orthorhombic TiIrSi₂ (100) [#31], 7.9 Å thin film / PBE / mean NN distance 2.450 Å / z_max − z_min of the slab's atomic positions 6.258 Å / minimum nearest-neighbour distance 2.320 Å
Ta2NbN3 [P-62m], (10-10) surface, 13.5 Å film / optB88-vdW / average DOS within approximately ±0.2 eV of the Fermi level 0.402 states/eV per atom
tetragonal SrAg₂Si₂ [#139] / LDA / ΔE_f -0.38 eV atom⁻¹
tetragonal PtCoAl (100) [#107], 4.1 Å thin film / LDA / magnetization M 0.56 μ_B/atom
TaSSe [P63mc], sheet, 2 layers / vdW-DF-C09 (remark: doubtful) / work function φ 5.73 eV
MoCo, slab cut parallel to the (101) plane, approximately 8 Å thick, {111} in cubic notation / PBE / computed E_g 0.00 eV
delafossite CuInO2 [R-3m] / HSE06 / computed widest gap in the density of states around E_F 1.530 eV / computed electronic gap between occupied and empty levels 1.530 eV
tetragonal tantalum disilicide (001) [#139], 4.1 Å thin film / PBE / work function φ 4.49 eV; vs lab value: TaSi2 (P6222): work function = 4.71 eV (298 K)
defect stannite zinc thiogallate (101), 4.7 Å thin film / r2SCAN / surface formation energy 0.62 J m-2
trigonal InGaAlAs₃ (112̄0) [#156], 6.2 Å thin film / HSE06@PBE / computed direct band gap 1.306 eV
TiGaSb [Fdd2] / rev-vdW-DF2 (remark: doubtful: it includes the strain energy of another functional's geometry) / ΔE_f -0.28 eV atom⁻¹
monoclinic BiSb₃Se₂Te₄ [#8], two-dimensional (2D) nanosheet, N = 3 layers / r²SCAN+D3(BJ) (remark: doubtful) / E_vac − E_VBM 4.75 eV
tetragonal NbW₄ (110) [#139], 6.7 Å thin film / r2SCAN / average DOS within approximately ±0.2 eV of the Fermi level 0.916 states/eV per atom
orthorhombic HfSnO₄ [#65], N replacing O (next to 2 Hf and 1 Sn), biaxial ε_∥ = -0.8% on (010) ≡ {110}_tet, 6.25% N / HSE06@PBE (remark: doubtful) / computed widest gap in the density of states around E_F 2.646 eV
molybdenum ditelluride, Sb replacing Te in a sheet, 12.5% Sb-doped / SCAN (remark: doubtful) / work function φ 4.98 eV
W4SeS7, neutral S vacancy (site 3 of 3) in a sheet, 36-atom cell / HSE06@PBE (remark: doubtful) / E_vac − E_VBM 5.99 eV
orthorhombic TiNiSi (100) [#62], 12.3 Å thin film / PBE+rVV10L / average DOS within approximately ±0.2 eV of the Fermi level 0.607 states/eV per atom
rhombohedral Zr₂Ti₃N₅ [#166], Hf replacing Zr, 1 out of 8 / PET-MAD-S 1.6 (machine-learned potential) / substitutional energy -0.04 eV
A7 antimony / PBEsol+D3(BJ) (remark: doubtful) / average DOS within approximately ±0.2 eV of the Fermi level 0.062 states/eV per atom
AlVC2 [P63mc], neutral C vacancy (next to 3 Al and 1 V), 32-atom cell / PBEsol / average outward relaxation of the first-neighbor shell around the defect 0.195 Å / maximum displacement of a host atom from its unrelaxed position 0.760 Å
orthorhombic AgCuAl₂ [#44] / PBE / average DOS within approximately ±0.2 eV of the Fermi level 0.256 states/eV per atom / average Fermi velocity 9.034 10⁵ m/s / Hill-averaged shear modulus G_H 35.11 GPa / isotropic Young's modulus in the Voigt–Reuss–Hill (VRH) scheme 94.33 GPa / Poisson's ratio ν_H in the Hill approximation 0.343 / longitudinal wave velocity of the polycrystalline aggregate 4.912 km s⁻¹
TiTaSi2 [Immm], (100) surface, 5.4 Å film / PBE (remark: doubtful) / average DOS within approximately ±0.2 eV of the Fermi level 0.831 states/eV per atom
Ga3Al3As5Sb [P3m1], Zn substituting for Al (site 2 of 3), 1 in 12 / PBE (remark: doubtful) / substitutional energy 0.81 eV
rhombohedral LiVO₂ (112̄0) [#166], 5.5 Å thin film / r2SCAN / computed E_g 0.00 eV